First-principles data

Formula, Case, Method, Remark, Result
the reaction Al(CH3)2F* → Al(CH3)2* + F* on Mo(110), -, harmonic transition-state theory on optB88-vdW//rev-vdW-DF2, the same calculation in rev-vdW-DF2 missed its lab check on barriers; a pose with a barely broken bond is lower, lg(k_fwd/s⁻¹) at 200 °C 7.4; lg(k_fwd/s⁻¹) at 300 °C 8.4; lg(k_fwd/s⁻¹) at 400 °C 9.2
Ru(acac)2* + O* → Ru(CH3C(O)CHC(CH2)O)(acac)* + OH* on Ru(0001), acac: acetylacetonate, harmonic transition-state theory on RPBE//rev-vdW-DF2, -, "log10 of the forward rate coefficient in s⁻¹ per surface site at 200 °C, for unit coverages of the reactants 4.8; log10 of the forward rate coefficient in s⁻¹ per surface site at 300 °C, for unit coverages of the reactants 6.5; log10 of the forward rate coefficient in s⁻¹ per surface site at 400 °C, for unit coverages of the reactants 7.7; common logarithm of the rate constant of the back reaction in s⁻¹ per site, at 300 °C and unit coverages 6.5"